Computed values

| Compound | Case | Method | Remark | Tensile surface stress along the 5.09 Å in-plane lattice vector (compression negative) [N/m] | Surface stress σs perpendicular to the 5.09 Å cell vector (negative if compressive) [N/m] | Unsigned shear surface stress along the cell's 5.09 Å side [N/m] |
|---|---|---|---|---|---|---|
| vacuum-separated HfO2 (011) slab containing 8 cation layers and constructed from the monoclinic structure (space group P21/c) | after replacement of 3 O with 3 NH per 37 Å² on each of the two surfaces | r²SCAN+rVV10 | not checked against measurements | -2.51 | 2.30 | 0.69 |